[HSE06 ΔSCF] amorphous Al2O3 on amorphous Si3N4, O atom (bonded to 3 Al at 1.74 to 1.81 Å; 4.7 Å into the amorphous Al2O3 from the interface) in a stack (remark: atoms' shifts narrowly missed their lab check; one small model of the interface): O 1s binding energy shift relative to the average inside the amorphous Al2O3 = 0.29 eV